First-principles data

| Compound | Symmetry | Functional | Remark | Energy of mixing from SrTiO3 and SrSnO3 in the Pm-3m structure [meV/atom] |
|---|---|---|---|---|
| strontium titanium tin oxide Sr2TiSnO6 | Fm-3m, No. 225 | HSE06 hybrid DFT | doubtful: it includes the strain energy of another functional's geometry | -1.794 |